Computed values

formula, system, theory, remark, result
H abstraction step Mo((CH3)3CN)2Cl2* → Mo(CH3C(CH2)(CH3)N)((CH3)3CN)Cl2* + H* on molybdenum(110) at an Si precoverage of 11.4 nm⁻², supercell area of 1.75 nm², harmonic transition-state theory on rev-vdW-DF2, "this method missed its lab check on clean surfaces' barriers; the surface itself rearranges; an adsorbed state may be short-lived; may be too fast, as any rise to the separated fragments isn't counted", log10 of the forward rate constant in s⁻¹ at 200 °C -4.8; log10 of the forward rate constant in s⁻¹ at 300 °C -1.8; log10 of the forward rate constant in s⁻¹ at 400 °C 0.3
gaseous GeBr2I, name: dibromoiodogermyl radical, G0W0@ωB97X-D3(BJ)//ωB97X-D3(BJ), not checked against measurements, "binding energy of occupied level 13 counted down from the HOMO, degenerate levels counted once 16.7 eV; binding energy of occupied level 14 counted down from the HOMO, degenerate levels counted once 17.3 eV; binding energy of occupied level 15 counted down from the HOMO, degenerate levels counted once 21.7 eV; binding energy of occupied level 16 counted down from the HOMO, degenerate levels counted once 24.2 eV; binding energy of occupied level 17 counted down from the HOMO, degenerate levels counted once 24.7 eV"
cleavage of free LaCl2(NiPr2)⁺ into LaCl(NiPr2) and Cl with the charge retained on the Cl fragment, -, ωB97M-V//ωB97X-D3(BJ), not checked against measurements, 0 K dissociation energy 11.17 eV
monoclinic Ga2O3, "Pd_{Ga}, charge -1, spin 1, on the Ga site with 6 O at a mean 2.00 Å, about Cs symmetry, nucleus: Ga with 4 O at 1.84 Å, 3.29 Å from the atom with the most spin", HSE06, the isotropic part lacks core polarization, smallest-magnitude principal value of the ⁶⁹Ga hyperfine tensor -3.77 MHz; ⁶⁹Ga principal hyperfine coupling constant (second largest in magnitude) -4.03 MHz; largest-magnitude principal value of the ⁶⁹Ga hyperfine tensor -4.83 MHz